DFT results

At the MS1 level, the (110) surface of CaY2Se4 (Imma) (11.6 Å film) shows an ionisation energy of 5.40 eV.

At the BLYP level, a V_{Na}^{×} center in tetragonal NbNaKOF5 (P4/nmm) (36-atom cell, from the pure elements) (remark: doubtful: it includes the strain energy of another functional's geometry) shows an E_f of 6.63 eV.

At the GGA-PBEsol level, the (110) surface of YSc2Pd3 (P4/mmm) (4.7 Å film) shows a density of states within about 0.2 eV of the Fermi energy of 0.770 states/eV per atom.

At the GGA-PBEsol level, hexagonal GaCoZr (10-10) (P-62m) (19.8 Å film) shows an E_vac − EF of 4.11 eV.

According to HISS, rhombohedral Ni2SrGe (11-20) (R-3m) (8.2 Å film) has a computed bandgap of 0.00 eV.

At the r²SCAN level, a V_{Au}^{×} center in tetragonal AgAu2Mg2 (P4/mbm) (30-atom cell) shows a density of states within about 0.4 eV of the Fermi energy of 0.298 states/eV per atom.

At the r2SCAN+rVV10 level, monoclinic InSc4Se6 (P21/m) shows a density of states within about 0.4 eV of the Fermi energy of 0.301 states/eV per atom.

According to HSE12s, hexagonal CrV5 (P63/mmc) has a density of states within about 0.4 eV of the Fermi energy of 0.415 states/eV per atom.

At the r²SCAN level, RhPt2Ga2 (P-3m1) shows a density of states within about 0.4 eV of the Fermi energy of 0.232 states/eV per atom.

According to GGA-PBEsol, cubic FeLiCs2Cl6 (Fm-3m) (remark: not the ground state) has a lowest zone-center optical phonon frequency (negative if imaginary) of 56.61 cm-1.

According to HSE, the (001) surface of PdAg2 (Pnma) (9.1 Å film) has a computed bandgap of 0.00 eV.

At the GGA-PBEsol level, a V_{Ti}^{×} center in tetragonal Al2CuIr2FeTi2 (P-4m2) (32-atom cell, from the pure elements) shows an E_f of 2.98 eV.

According to r²SCAN, a neutral Ca-on-Ir antisite in BaCaIr2N2 (P-4m2) (24-atom cell) has a density of states within about 0.4 eV of the Fermi energy of 0.350 states/eV per atom.

According to vdW-DF-cx, a neutral Ta vacancy (site 1 of 3) in Ta3MoSi2C6 (P3m1) (48-atom cell) has a density of states within about 0.4 eV of the Fermi energy of 0.403 states/eV per atom.

At the HSE level, tetragonal SnScSr (100) (P4/nmm) (7.2 Å film) shows a computed bandgap of 0.00 eV.

According to SevenNet-l3i5 (machine-learned potential), monoclinic AgCuK4Sb2 (C2/m) has an E_form of -0.38 eV per atom.

According to r2SCAN+D3(BJ)-ATM, lautite (CuAsS) has a density of states within about 0.4 eV of the Fermi energy of 0.071 states/eV per atom.

At the HSE level, a Zr_{Hf}^{×} center in hexagonal Zr2Hf (P6/mmm) (36-atom cell) shows a density of states within about 0.4 eV of the Fermi energy of 0.620 states/eV per atom.

According to r²SCAN, tetragonal MoTa2O6 (001) (P42/mnm) (12.8 Å film) has an E_vac − EF of 3.75 eV.

According to HISS, hexagonal AlIn2As3 (10-10) (P63mc) (10.9 Å film) has a computed bandgap of 1.74 eV.

According to HSE, tetragonal AgZrHf (110) (I4mm) (9.0 Å film) has an E_vac − EF of 3.75 eV.

According to r²SCAN, an Au_{Pb} center in orthorhombic ZrPbO3 (Imma) (1 in 8) has a substitution energy of 4.50 eV.

According to DD-RSH-CAM, a Vac_{O}^{×} center (site 2 of 2) in orthorhombic VCa2O3 (Immm) (36-atom cell) has a computed widest band gap in the vicinity of the Fermi level of 3.160 eV, a computed energy gap between occupied and unoccupied states of 3.160 eV, a net spin magnetization integrated over the cell of 0.000 Bohr magnetons and a maximum site-projected spin moment of 2.476 Bohr magnetons.

At the r²SCAN level, monoclinic Ga3AlP2Sb2 (Pm) shows a GH of 42.24 GPa, a Young's modulus (Voigt–Reuss–Hill average) of 105.0 GPa, an enthalpy of mixing ΔH_mix from the Pmn21 end members Ga2PSb and Al2PSb of -14.11 meV/atom, a Poisson's ratio (Voigt–Reuss–Hill average) of 0.243, a Vickers hardness (empirical model) of 6.379 GPa and a longitudinal acoustic velocity (polycrystalline average) of 5.182 km s⁻¹.

According to HLE16, monoclinic AuTlI6 (C2/m) has a computed smallest valence-to-conduction band gap at the same k-point of 1.379 eV.

At the HSE level, tetragonal In2Sb4O8BrCl (I4/mmm) shows a median optical excitation energy of 6.790 eV.

According to rev-vdW-DF2, orthorhombic Sc5AsSe4 (100) (Immm) (5.7 Å film) has an E_vac − EF of 3.47 eV.

At the GGA-PBEsol level, orthorhombic CuIrLaCa (Amm2) shows a transverse elastic wave velocity in the polycrystal of 1.913 km s⁻¹ and a Debye temperature (elastic) of 224.9 K.

At the HSE level, the (001) surface of CaMgF4 (C2/c) (7.8 Å film) shows an electron affinity (EA) of 1.07 eV.

At the GGA-PBEsol level, an Al_{Ga} center in monoclinic GaMgCa6 (C2/m) (1 in 4) shows a density of states within about 0.4 eV of the Fermi energy of 0.894 states/eV per atom.

At the HSE level, the (11-20) surface of Sr2SbBr (R-3m) (4.7 Å film) shows an electron affinity (EA) of 2.41 eV.

According to LDA, orthorhombic MgSrCl4 (Cmmm) has a volume per atom of 25.9 Å³/atom.